Simulation summary

When Cl on the N site in α-gallium(III) nitride (charge +2, atom: Ga with 3 N at 1.88 to 1.89 Å and 1 Cl at 2.37 Å, 2.4 Å from the defect) is calculated with r²SCAN ΔSCF (remark: such values missed their lab check, which had only other elements), the Ga 2p core-level binding energy shift from the defect-free crystal is 1.49 eV, the Ga 2p BE shift due to initial-state effects, relative to the perfect lattice is 1.55 eV and the ΔE_B(Ga 2p) due to final-state effects (vs. the pristine host) is -0.06 eV.
When a Ga atom (with a share of the trapped electrons; neighbours O at 1.84, 1.88 and 1.88 Å; nearest metal In at 2.64 Å; 4.38 Å from the defect) at an O vacancy holding one H (charge -1; as H on metal; the missing O was bonded to 1 In, 1 Ga and 2 Zn; nearest metals Zn at 1.7 Å, Ga at 2.0 Å, Zn at 2.3 Å, In at 2.5 Å and Zn at 3.2 Å) in amorphous InGaZnO4 of low density (4.75 g/cm³) is calculated with LAK ΔSCF on r²SCAN geometries (remark: not checked against measurements; a learned potential made the glass; it may ionize in a larger cell; metals trap two of the electrons, and in HSE06 such forms are almost never as stable as charge +1; without the cell's charged background, about 0.2 eV higher per unit of positive charge), the core-electron binding energy shift ΔCEBE of Ga 2p from the Ga mean in the defect-free film is -1.06 eV.
We ran LAK ΔSCF on r²SCAN geometries on a Ga atom (neighbours O at 1.90, 1.90, 1.92 and 1.98 Å; H at 1.67 Å; nearest metal Ga at 2.74 Å; 1.67 Å from the defect) at an O vacancy holding two H (charge 0; as two H on metals; the missing O was bonded to 4 Ga; nearest metals Ga at 1.8 Å, Ga at 2.1 Å, Ga at 2.2 Å, Ga at 2.3 Å and Ga at 3.2 Å) in Ga2O3 (amorphous) (remark: not checked against measurements; a learned potential made the glass) and found that its core-electron binding energy shift ΔCEBE of Ga 2p from the Ga mean in the defect-free film is -0.18 eV.
When a Ga atom (neighbours O at 1.83, 1.83, 1.84 and 1.89 Å; nearest metal Ga at 2.83 Å) in amorphous mixed oxide of indium, gallium and zinc in the atomic proportions 1:2:1 (no defects, quench #2) is calculated with LAK ΔSCF on r²SCAN geometries (remark: not checked against measurements; a learned potential made the glass), the core-electron binding energy shift ΔCEBE of Ga 2p from the Ga mean in the defect-free film is 0.07 eV.
When a Ga atom (with a share of the trapped electrons; neighbours O at 1.86, 1.89 and 1.94 Å; nearest metal In at 2.71 Å; 1.7 Å from the defect) at an O vacancy (charge 0; the missing O was bonded to 3 In and 1 Ga; nearest metals In at 1.7 Å, Ga at 1.7 Å, In at 2.6 Å, In at 2.8 Å and In at 3.5 Å) in amorphous mixed oxide of indium, gallium and zinc in the atomic proportions 3:1:1 is calculated with r²SCAN ΔSCF (remark: not checked against measurements; a learned potential made the glass), the core-electron binding energy shift ΔCEBE of Ga 2p from the Ga mean in the defect-free film is -0.46 eV.
We ran HSE06 ΔSCF on r²SCAN geometries on a Ga atom (neighbours O at 1.85, 1.87 and 1.89 Å; H at 1.54 Å; nearest metal Ga at 3.02 Å; 1.54 Å from the defect) at interstitial H (charge -1; as H on metal; nearest metals Ga at 1.5 Å, Ga at 1.8 Å, Ga at 3.0 Å, Ga at 3.1 Å and Ga at 3.2 Å) in amorphous ternary oxide containing gallium and zinc in a mole ratio of 5 to 1 (remark: not checked against measurements; a learned potential made the glass; usually not the lowest form at this charge; without the cell's charged background, about 0.2 eV higher per unit of positive charge) and found that its core-electron binding energy shift ΔCEBE of Ga 2p from the Ga mean in the defect-free film is -0.26 eV.
When the Ga–O complex (Ga(Al)–O(i)) in corundum (aluminium oxide) (charge -2, atom: Ga with 7 O at 1.89 to 2.33 Å, part of the defect) is calculated with HSE06 ΔSCF on r²SCAN geometries (remark: such values missed their lab check, which had only other elements), the Ga 2p core-level binding energy shift relative to substitutional Ga on the Al site in charge state 0 is -0.71 eV.
We ran r²SCAN ΔSCF on HSE06 geometries on a Ga atom (bonded to 3 N at 1.87 to 1.88 Å; 2.4 Å from the defect's centre; 5.7 Å into the GaN from the interface at the Ga face (0001) of GaN) (the lower in binding energy of 2 such) at an N vacancy (charge +3; 5.9 Å into the GaN from the interface at the N face (000-1) of GaN) in a stack of SiO2 on the polar faces of GaN (remark: atoms' shifts narrowly missed their lab check; one small model of the interface; not converged with the cell's size) and found that its Ga 2p core-level shift relative to the same atom in the defect-free structure is 1.66 eV.